Computed values

Calculations on vaterite-type YBO3 in C2/c with DFT-r2SCAN yield a hole self-trapping energy of 0.71 eV and a depth of the self-trapped hole's level of 2.12 eV. Calculations on L21 Co₂ScSi with DFT-r2SCAN yield a volume of 12.5 Å³ per atom. Calculations on the (001) surface of ReTi₂ in No. 139 with DFT-r2SCAN yield a surface energy of 1.64 J/m². Calculations on ordered Ta₀.₅Nb₀.₅C in No. 194 with DFT-r2SCAN yield a density of 11.09 g/cm³, an energy above competing phases of -12 meV/atom, a cohesive energy of 8.09 eV/atom and a states at Fermi level of 0.17 per eV per atom. Calculations on CuLa₄Sb₄ in No. 121 with DFT-r2SCAN yield a magnetic moment of 0.00 μB per atom. Calculations on the V_Ni⁰ defect in SnAl₂Au₂NiHf₃ in No. 44 with DFT-PBEsol yield a change of the net moment by a vacancy of 0.00 μB. Calculations on Ta₂Hf₃Ge₂As₂ in No. 62 with DFT-r2SCAN yield a density of 12.44 g/cm³, a cohesive energy of 6.04 eV/atom and a states at Fermi level of 0.488 per eV per atom. With DFT-r2SCAN, we obtain for the (13-40) surface of TaLa₃Se₃S₄ in No. 173 a surface energy of 0.55 J/m². With DFT-PBEsol, we obtain for RuSiAsP in No. 62 a bulk modulus of 159 GPa. With DFT-r2SCAN, we obtain for pyrochlore Mn₂Gd₂O₇ a density of 7.15 g/cm³, an energy above competing phases of -40 meV/atom and a cohesive energy of 6.00 eV/atom. Calculations on Ga₂₇Cs₈As₁₉ in No. 146 with r2SCAN+rVV10 yield a density of 5.61 g/cm³, an energy above competing phases of -1 meV/atom and a cohesive energy of 3.16 eV/atom. With DFT-r2SCAN, we obtain for the (001) surface of LaSr₂Te₃ in No. 139 a work function of 2.41 eV.